First-principles data

At the rev-vdW-DF2 level, Cu(CF3C(O)CC(CF3)O)* → Cu* + CF3C(O)CC(CF3)O* on Cu(111) (remark: this method puts whole depositions too far uphill) shows an energy of reaction with all species adsorbed separately of 0.17 eV. At the ωB97X-D3(BJ) level, gaseous GaH3(AsH3)⁻ (doublet, in loosely held pieces, anion of: (arsine)trihydridogallium) shows a net atomic charge of gallium in the Hirshfeld scheme of 0.02 e and a Hirshfeld spin population on the Ga atom of 0.15. According to ωB97M-V//ωB97X-D3(BJ), the gas-phase dissociation TaCl5(thf)⁺ → TaCl4(thf) + Cl⁺ (thf: tetrahydrofuran) (remark: not checked against measurements) has an E_diss at 0 K of 7.08 eV. According to transition-state theory on r²SCAN+rVV10, the reaction O-H* + Ru(tmm)(CO)3 → O-Ru(CO)3(tmm·H)* (Ru(tmm)(CO)3 = tricarbonyl(trimethylenemethane)ruthenium) at a full inhibitor layer of (dimethylamino)trimethylsilane (bound by SiMe3(NMe2) + H* → SiC3H9* + C2H7N; 3.0 per nm²) on hydroxylated m-ZrO2(-111) with 4.5 bridging OH/nm² (1.33 nm² cell, gas at 10 Pa) (remark: not checked against measurements; from a constrained structure, not a true saddle; with estimated vibrations) has a log10 of the prefactor of the reaction from the adsorbed state in s⁻¹ at 250 °C of 13.2 and a lg(k/s⁻¹) for the reaction starting from the adsorbed state, 250 °C of -27.0. According to r²SCAN+rVV10//rev-vdW-DF2, layer of Si adatoms on the (111) surface of Ni (0.85 nm² cell) (remark: not checked against measurements) has an E_f per adsorbate at 1.2 nm⁻² (average, referenced to SiH4(g) and H2(g)) of -0.66 eV, an E_f per adsorbate at 11.8 nm⁻² (average, referenced to SiH4(g) and H2(g)) of -1.00 eV, an E_f per adsorbate at 13.0 nm⁻² (average, referenced to SiH4(g) and H2(g)) of -0.94 eV, an E_f per adsorbate at 14.2 nm⁻² (average, referenced to SiH4(g) and H2(g)) of -0.91 eV and an E_f per adsorbate at 18.9 nm⁻² (average, referenced to SiH4(g) and H2(g)) of -0.57 eV. At the ωB97M-V/C-PCM//B3LYP-D4 level, Ge–O bond cleavage in Ge(OH)3-OSi(OH)3 (a cluster model of SiGe oxide) by aqueous HF2⁻ (3 further explicit waters, etchant at 1 mol/L, associative path) (remark: this method missed its lab check) shows a Gibbs free energy barrier at 25 °C (largest rise from the reactants or any preceding minimum, including off-path minima) of 28.5 kJ/mol and a log10 of the reaction rate per bond in 1/s from the Eyring equation at 25 °C with 1 M etchant of 7.8. According to PBEsol, CuPtAsS2 (Cmc21) (r2SCAN structure, axes a < c < b) (remark: its Fermi surface is small, so slight doping could change this greatly; it has a gap, or nearly one, in some functional, so may be no metal) has an average Fermi velocity of 3.15 ×10⁵ m/s. According to r²SCAN+rVV10, an F atom (bonded to 3 Co of the surface) of reacted MoF6 (split into F5Mo (on Co) and F (on Co)) on pristine Co(0001) (coverage 1.19 per nm²) (remark: other products may be lower) has a shortest F–Co_surf bond distance of 1.98 angstrom, a distance from F to the farthest surface Co atom bonded to it of 2.19 angstrom and a z − z(top heavy atom of the adsorbate-free surface) of 1.4 angstrom. According to HSE06 ΔSCF on r²SCAN geometries, an O atom (of a hydroxyl; neighbours In at 2.18 Å (which has 6 O), In at 2.23 Å (5 O), In at 2.36 Å (6 O); H at 0.984 Å; 0.98 Å from the defect) at interstitial H (charge +1; as a hydroxyl; nearest metals In at 2.5 Å, In at 2.6 Å, In at 2.9 Å, In at 3.1 Å and In at 3.3 Å) in In2O3 with an amorphous structure (remark: a learned potential made the glass; the structure isn't a minimum in HSE06; without the cell's charged background, about 0.2 eV higher per unit of positive charge) has an oxygen 1s core-level binding energy minus its mean value in the film without defects of 2.10 eV. At the r2SCAN level, an O atom (bonded to 2 Ga and 1 Zn; 3.28 Å from the defect) at an O vacancy (charge +2; the missing O was bonded to 2 Ga and 1 Zn; nearest metals Zn at 2.2 Å, Ga at 2.3 Å, Ga at 2.3 Å, Ga at 3.0 Å and Ga at 3.2 Å) in a-InGaZnO (In:Ga:Zn = 1:2:1) (remark: not checked against measurements; a learned potential made the glass; without the cell's charged background, about 0.2 eV higher per unit of positive charge; with the core hole its sign may differ) shows an initial-state ΔBE(O 1s) vs. the O mean in the defect-free film of 0.10 eV and an O 1s binding energy shift in the initial-state approximation, relative to the same atom without the defect of 0.00 eV. At the optB88-vdW//r²SCAN+rVV10 level, bis(ethylcyclopentadienyl)ruthenium adsorbed on bare (100) face of TiN (1.16 nm² cell) (remark: not checked against measurements; its electronic state is in doubt) shows a ΔE_ads for the molecularly adsorbed state (negative = stable) of -1.10 eV. At the transition-state theory on HSE06-D3(BJ)//r²SCAN+rVV10 level, RuO4 adsorbed on amorphous Si3N4 with 4.3 × 10¹⁴ F/cm² and 4.3 × 10¹⁴ NH/cm² (1.16 nm² cell, gas at 10 Pa) (remark: not checked against measurements; one patch of a glass that a learned potential made; the slab has a lower form) shows a log10 θeq of the intact molecule at 250 °C, neglecting reactions of -6.0. At the rev-vdW-DF2 level, the reaction Ti(N(CH3)2)(Cp)* → Ti(Cp)* + N(CH3)2* on Si/Ti-terminated C54-TiSi2(131) (axes a < b < c) shows a Ti–N distance in the transition state, breaking bond of 3.26 angstrom, an abs(ν_imag) at the TS, rigid slab of 54 cm⁻¹, a transition-state net Bader charge of the adsorbate of 0.27 e and a zero-point vibrational energy correction to the forward reaction barrier of -0.03 eV. At the B2GP-PLYP-D3(BJ)//ωB97X-D3(BJ) level, the gas-phase electron-impact dissociative ionization InH3(PH3) + e⁻ → H⁺ + InH2(PH3) + 2e⁻ (remark: not checked against measurements) shows a thermochemical threshold at 0 K of 16.60 eV. At the r2SCAN level, interstitial H in amorphous Ga-Zn oxide (Ga:Zn = 1:5) (charge -1, as a hydroxyl whose O is bonded to Zn at 1.95 Å, Zn at 2.03 Å, with the next O 2.77 Å from H) (remark: a learned potential made the glass; this method's wavenumbers just missed their lab check) shows a harmonic O–H bond-stretching wavenumber of 3722 cm⁻¹, an O–H bond length of 0.967 angstrom and a net Bader charge of H of 0.58 e. At the r2SCAN level, interstitial nitrogen in an amorphous HfO2 stack between Ti3AlC(001) electrodes (in the electrode's outer plane at interface 1, 7.2×10¹³ per cm²) (remark: one site in one model) shows a d(N–Ti), shortest bond of the N atom of 2.01 angstrom and a Bader charge of the N atom of -2.14 e.